First-principles data

[TASK] AuAlSeS (I212121): excess of the minimum direct energy gap over Eg (DFT, TASK functional) = 0.31 eV
[TASK] Zn2BaO3 (Immm): excess of the minimum direct energy gap over Eg (DFT, TASK functional) = 0.57 eV
[TASK] HgMg2S3 (Fdd2): excess of the minimum direct energy gap over Eg (DFT, TASK functional) = 0.00 eV
[TASK] tetragonal lanthanum oxyfluoride (P4/nmm): excess of the minimum direct energy gap over Eg (DFT, TASK functional) = 0.09 eV
[TASK] TiSn2O6 (P42/mnm): excess of the minimum direct energy gap over Eg (DFT, TASK functional) = 0.00 eV
[TASK] ordered In0.5Ga0.5N (Pmc21): excess of the minimum direct energy gap over Eg (DFT, TASK functional) = 0.00 eV
[TASK] Ir2CaP2 (P3221): excess of the minimum direct energy gap over Eg (DFT, TASK functional) = 0.00 eV
[TASK] chalcopyrite cadmium germanium phosphide (I-42d): excess of the minimum direct energy gap over Eg (DFT, TASK functional) = 0.00 eV